formula, symmetry, case, functional, calculated Eg [eV], measured
Ca2CdI6 (calcium cadmium iodide), No. 162, "two-dimensional structure, 2 layers thick", HSE06+D3, 3.86, -
Ni-Ag-Cu compound Ni2AgCu5, No. 25, "(110) surface, film thickness 8.3 Å", PBEsol, 0.00, -
Ti-Ag-Cu-Al compound TiAgCuAl, No. 99, -, r²SCAN, 0.00, -
Cd3 S3 Te1 Zn1(11-20), No. 156, film thickness 4.1 Å, HISS, 3.79, -
Sc-Ag-Ga compound ScAgGa, No. 71, "(100) surface, film thickness 4.5 Å", HSE06, 0.00, -
Ni-Cu-Al compound Ni2CuAl4, No. 38, "(010) surface, film thickness 6.9 Å", r²SCAN, 0.00, -
YCo2Si2 (yttrium cobalt silicide), No. 139, -, vdW-DF3-opt2, 0.00, -
Zr4Ta2C5 (zirconium tantalum carbide), No. 12, "(010) surface, film thickness 9.7 Å", r2SCAN+D3(BJ)-ATM, 0.00, -
Bi1 Br2 Sb1 Sr4, No. 11, -, TPSSh, 1.37, -
CuPtSb (copper platinum antimonide), No. 64, "(001) surface, film thickness 12.9 Å", LDA, 0.00, -
Sc-Co-Ni compound Sc4CoNi3, No. 123, "(110) surface, film thickness 8.8 Å", PBEsol, 0.00, -
Ta3Al, Cmcm, "(001) surface, 4.7 Å film", HSE06, 0.00, "bulk Ta3Al (phase not stated): band gap 0 eV (metallic, no gap)"
FeSi, -, "(110) film, about 14 Å thick, with Os for the outermost Fe", HSE06, 0.00, -
Cd5 S3 Se1 Te1(010), No. 44, film thickness 8.5 Å, BEEF-vdW, 1.07, -
Co2Hf3Ge4, C2/m, -, HSE06, 0.00, -
Ge2 Nb3 Si1 Ti3(10-10), No. 189, film thickness 17.7 Å, HSE12s, 0.00, -